Calculated properties

According to r2SCAN meta-GGA, Fe<sub>2</sub>MgSr<sub>4</sub>O<sub>6</sub>S<sub>2</sub> [P-4m2, no. 115] has a highest lattice vibrational frequency of 668 cm⁻¹, a highest zone-centre LO frequency of 667 cm⁻¹, a mean phonon frequency of 266 cm⁻¹, a Debye temperature Θ<sub>D</sub> based on the mean phonon frequency ⟨ω⟩ of 510 K, a max. phononic bandgap width of 7 cm⁻¹ and a zero-point vibrational energy (ZPVE) of 49.4 meV per atom. At the HSE06 + spin-orbit coupling level, conduction-band electrons in Al<sub>8</sub>C<sub>3</sub>N<sub>4</sub> [R-3m, no. 166] shows a Seebeck coefficient at 900 K and a carrier concentration of 1e+18 cm⁻³ of -16 μV K⁻¹, a Seebeck coefficient at 900 K and a carrier concentration of 1e+19 cm⁻³ of -16 μV K⁻¹, a Seebeck coefficient at 900 K and a carrier concentration of 1e+20 cm⁻³ of -17 μV K⁻¹ and a Seebeck coefficient at 900 K and a carrier concentration of 1e+21 cm⁻³ of -27 μV K⁻¹. At the PBEsol + spin-orbit coupling level, LuZnSn2 [P4/nmm] shows an a-axis plasma energy of 5.6 eV and a plasma frequency ω<sub>p</sub> along c of 4.3 eV. At the r2SCAN meta-GGA level, Sr4N2HBr [R-3m] shows a one-dimensional r.m.s. amplitude of vibration of strontium atoms at 0 K of 0.042 Å, a one-dimensional r.m.s. amplitude of vibration of nitrogen atoms at 0 K of 0.065 Å, a one-dimensional r.m.s. amplitude of vibration of hydrogen atoms at 0 K of 0.171 Å and a one-dimensional r.m.s. amplitude of vibration of bromine atoms at 0 K of 0.048 Å. At the r²SCAN+U level, NiV2O6 [C2/m] shows a mean vibrational wavenumber of the Ni sublattice of 189 cm⁻¹, a mean vibrational wavenumber of the V sublattice of 384 cm⁻¹ and a mean vibrational wavenumber of the O sublattice of 450 cm⁻¹. At the r2SCAN meta-GGA level, ErNi2P2 [I4/mmm] shows a plasma energy ħω_p of 4.3 eV, a ⟨v_F²⟩^(1/2) of 0.56 ×10⁶ m/s, a Fermi-level density of states g(E<sub>F</sub>) summed over spin of 0.31 per eV per atom, a total e–ph coupling constant of 0.28, a transport EPC parameter of 0.31 and a phonon energy at which the cumulative transport electron-phonon coupling reaches half its total of 19 meV. At the r²SCAN+rVV10 level, ordered Ba<sub>0.2</sub>Ca<sub>0.8</sub>Se [C2/m, no. 12] (at a temperature of 300 K) shows a median MFP of heat-carrying phonons of 29 nm, a median group velocity of heat-carrying phonons of 2.2 km s⁻¹ and a τ<sub>median</sub> of heat-conducting phonons of 12 ps. According to r2SCAN meta-GGA, UNa<sub>2</sub>Te<sub>2</sub>O<sub>10</sub> [C2/m, no. 12] (at a temperature of 300 K) has a κ<sub>L</sub>,a of 0.88 W/(m K), a LTC along the b-axis of 4.5 W/(m K) and a κ<sub>ph</sub> ∥ c of 2.3 W/(m K). According to r2SCAN meta-GGA, β-Li<sub>3</sub>Sb has an α<sub>e</sub> of 0.859, an electron-polaron binding energy E<sub>b</sub> of 28 meV, a m*<sub>pol</sub> (electron) of 0.41 m0, a Fröhlich polaron coupling constant for holes of 1.16, a binding energy of the hole polaron of 38 meV and a mean energy of the longitudinal polar phonons of 33 meV. At the r2SCAN meta-GGA level, SnZnCu<sub>2</sub>Se<sub>2</sub>S<sub>2</sub> [Fmm2, no. 42] shows a linear strain along a (%) per 1% increase in volume of 0.36, a percent change in lattice parameter b per 1% change in volume of 0.31 and a Δc/c<sub>0</sub> in percent at a ΔV/V<sub>0</sub> of 1% of 0.33. At the HSE06 + spin-orbit coupling level, positive charge carriers (holes) in BN [Fmm2, no. 42] shows a Seebeck coefficient at 600 K and a carrier concentration of 1e+18 cm⁻³ of 649 μV K⁻¹, a Seebeck coefficient at 600 K and a carrier concentration of 1e+19 cm⁻³ of 451 μV K⁻¹, a Seebeck coefficient at 600 K and a carrier concentration of 1e+20 cm⁻³ of 258 μV K⁻¹ and a Seebeck coefficient at 600 K and a carrier concentration of 1e+21 cm⁻³ of 105 μV K⁻¹. Measurements on CaO (Fm-3m) find an electronic permittivity of 3.4 (square of refractive index). Measurements on CaO (lime, Fm-3m) find a refractive index of 1.84 (average index). According to r2SCAN meta-GGA, CaO [Pm-3m] has an ion-clamped dielectric constant of 4.13, an ionic dielectric constant of 47.6, an index of refraction of 2.03, a linear birefringence of 0.000, a reflectivity below the band gap of 0.116 and an electronic polarisability of 2.98 Å³ per formula unit. According to r²SCAN+rVV10, K2MoS4 [Pnma] has an rms displacement u<sub>rms</sub> of S along [100] at T = 298 K of 0.159 Å, an rms vibrational amplitude of S in the b direction at 298 K of 0.177 Å and a r.m.s. amplitude of thermal vibration of S along the c-axis at T = 298 K of 0.181 Å. According to r2SCAN meta-GGA, RbCON<sub>4</sub>H [P-1, no. 2] has a maximum polar LO phonon wavenumber of 2960 cm⁻¹. At the r2SCAN meta-GGA level, stannite SnMgCu<sub>2</sub>Se<sub>4</sub> shows a one-dimensional r.m.s. amplitude of vibration of copper atoms at 298 K of 0.143 Å, a one-dimensional r.m.s. amplitude of vibration of magnesium atoms at 298 K of 0.123 Å, a one-dimensional r.m.s. amplitude of vibration of tin atoms at 298 K of 0.104 Å and a one-dimensional r.m.s. amplitude of vibration of selenium atoms at 298 K of 0.110 Å. At the r2SCAN meta-GGA level, YAu intermetallic [Cmcm, no. 63] shows a highest lattice vibrational frequency of 160 cm⁻¹, a mean phonon frequency of 102 cm⁻¹, a Debye temperature Θ<sub>D</sub> based on the mean phonon frequency ⟨ω⟩ of 196 K, a max. phononic bandgap width of 0 cm⁻¹, a zero-point vibrational energy (ZPVE) of 19.0 meV per atom and a c<sub>v</sub> at 298 K of 0.171 J g⁻¹ K⁻¹.